unsupported (101) nanosheet comprising 6 cationic layers of t-ZrO$_{2}$ (P42/nmc), indices referred to a 3.6 × 3.6 × 5.2 Å cell, clean surfaces, 2 Sm substituting for Zr and 1 O vacancy per 45 Å² surface cell, dopants in the second cation layer from the surface; one-shot HSE06 on r2SCAN+rVV10 orbitals and geometries (remark: not checked against measurements); Sm doping energy relative to bixbyite Sm$_{2}$O$_{3}$ as reactant and monoclinic ZrO$_{2}$ as product: -0.635 eV per Sm